Task: estimate the HSE06 result for RhBiS (space group P213).
Answer: ΔHf -0.59 eV atom⁻¹

Q: What does TM give for orthorhombic NiCuNb (space group No. 74) (1 + 1 superlattice) (remark: doubtful: it includes the strain energy of another functional's geometry)?
A: The ΔHf is -0.04 eV atom⁻¹.

Q: What does PET-OMat-S (machine-learned potential) give for rhombohedral Ni3CuRhTa (space group No. 160)?
A: The ΔHf is -0.24 eV atom⁻¹.

Task: estimate the PBEsol result for hexagonal RuAlMo4N2 (space group No. 187) (1 + 1 superlattice).
Answer: ΔHf -0.33 eV atom⁻¹